ordered Cs<sub>0.25</sub>K<sub>0.25</sub>Na<sub>0.5</sub> (P4/mmm, No. 123) by WC (remark: doubtful: it includes the strain energy of another functional's geometry) → ΔE<sub>mix</sub> vs. P4/mmm CsK<sub>3</sub> and P4/mmm CsNa<sub>3</sub> -1.745 meV atom⁻¹